Calculated properties

Q: What does r²SCAN+rVV10 give for PH3 adsorbed on single-layer WSe2 without a substrate (associative (non-dissociative) adsorption at 0.66 nm⁻²)?
A: The minimum nonbonded P(ads)···Se(surf) distance is 3.57 angstrom and the largest Δr(P–H) upon adsorption is 0.002 angstrom.